{"compound": "CsBO2", "space_group": "No. 36", "method": "r2SCAN+rVV10", "bulk modulus [GPa]": 39}
{"compound": "RhAl3", "space_group": "No. 223", "method": "PBE", "calculated band gap [eV]": 0.0}
{"compound": "FeO", "space_group": "No. 15", "method": "a test of r2SCAN+U's magnetic order (no splitting calculated)", "mean altermagnetic splitting in HSE06 [eV]": 0.000}
{"compound": "YZn3N3", "space_group": "No. 160", "method": "HSE06", "net moment [μB/atom]": 0.0}
{"compound": "PtGaAl", "space_group": "No. 35", "method": "r2SCAN", "density [g/cm³]": 9.54, "energy above competing phases [meV/atom]": 44, "cohesive energy [eV/atom]": 4.80, "states at Fermi level [per eV per atom]": 0.35}
{"compound": "K2RuO4", "space_group": "Pnma", "method": "a test of r2SCAN's magnetic order (no splitting calculated)", "mean altermagnetic splitting in HSE06 [eV]": 0.000}
{"compound": "Li4CrH4O", "space_group": "No. 87", "method": "r2SCAN", "energy of formation [eV/atom]": -0.8}
{"compound": "K2Pb2Si2O7", "space_group": "P-3m1", "method": "r2SCAN", "energy of formation [eV/atom]": -2.3}
{"compound": "Ba3As2S8", "space_group": "No. 164", "method": "r2SCAN+rVV10", "volume [Å³/atom]": 26}
{"compound": "Mg4Sb2S", "space_group": "No. 119", "method": "r2SCAN", "volume [Å³/atom]": 27}
{"compound": "FeGa2CrO6", "space_group": "No. 7", "method": "r2SCAN+U", "density [g/cm³]": 5.81}
{"compound": "Rb2CuSb", "space_group": "No. 63", "method": "HSE06", "calculated band gap [eV]": 1.9}
{"compound": "AgO", "space_group": "P21/c", "method": "r2SCAN", "spin polarisation of a current along its best direction [%]": 0.0, "largest altermagnetic splitting [eV]": 0.00, "mean altermagnetic splitting [eV]": 0.000}
{"compound": "RuTcCl6", "space_group": "No. 162", "method": "r2SCAN+rVV10", "net moment [μB/atom]": 0.0}
{"compound": "Cs4Ni3IrO8", "space_group": "No. 12", "method": "r2SCAN", "density [g/cm³]": 5.27, "energy above competing phases [meV/atom]": 41, "cohesive energy [eV/atom]": 4.17}
{"compound": "BaBe3O4", "space_group": "No. 190", "method": "r2SCAN", "energy of formation [eV/atom]": -2.9}